{"compound": "Sr2OI2", "space_group": "Ibam, orthorhombic", "method": "r2SCAN, averaged at 300 K, over all directions", "mean hole mass [mₑ]": 1.45}
{"compound": "RaBr2", "space_group": "Fm-3m, cubic", "method": "r2SCAN, averaged at 300 K, over all directions", "mean hole mass [mₑ]": 1.29}
{"compound": "LiTi4Ru6SnSb3", "space_group": "R3m, rhombohedral", "method": "r2SCAN+rVV10, without spin-orbit coupling, averaged at 300 K, over all directions", "mean hole mass [mₑ]": 0.66}
{"compound": "ZnO", "space_group": "P4/nmm, tetragonal", "experiment": "ZnO (wurtzite, P63mc): hole mass 0.59 m_e", "method": "r2SCAN+rVV10, averaged at 300 K", "mean hole mass [mₑ]": 0.82}
{"compound": "Ca2OBr2", "space_group": "P21/c, monoclinic", "method": "r2SCAN, averaged at 300 K, over all directions", "mean hole mass [mₑ]": 6.62}
{"compound": "KPd2Se3", "space_group": "P-3m1, trigonal", "method": "r2SCAN+rVV10, without spin-orbit coupling, averaged at 300 K, over all directions", "mean hole mass [mₑ]": 1.22}
{"compound": "AgAlO2", "space_group": "Pna21, orthorhombic", "method": "r2SCAN+rVV10, averaged at 300 K", "mean hole mass [mₑ]": 3.25}
{"compound": "K6NaMg7H8F13", "space_group": "Pmm2, orthorhombic", "method": "r2SCAN, without spin-orbit coupling, averaged at 300 K, over all directions", "mean hole mass [mₑ]": 1.30}